Computed values

Crystal  Space group  System  Theory  Remark  Result  expt.
indium thioiodide (InSI)  R3m, No. 160  -  r2SCAN+rVV10  -  ρ_calc 5.20 g cm⁻³; energy relative to competing phases 31 meV atom⁻¹; E_coh 3.06 eV/atom  InSI (tetragonal): density = 4.11 g/cm³ (experimental density, not X-ray)
Cd2AsI  I-42d, No. 122  carriers: holes  PBEsol, with HSE06's band energies  not converged  mobility of holes in the c direction for tetragonal, trigonal or hexagonal symmetry 28 cm²/Vs  -
La2CuAlO6  R-3, No. 148  -  r2SCAN+U with independent particles and r2SCAN+U's gap, where absorption reaches 1 per μm  by direct transitions alone, 0.16 eV above the indirect gap  absorption onset (α = 1 μm⁻¹) 1.36 eV  -
In2Te3Se2  Cm, No. 8  -  an independent-particle absorption spectrum (r2SCAN+rVV10, shifted to HSE06's gap)  -  computed energy of the absorption threshold above the fundamental gap 0.16 eV; birefringence Δn at 589 nm 1.579; real refractive index (589 nm) 4.44  -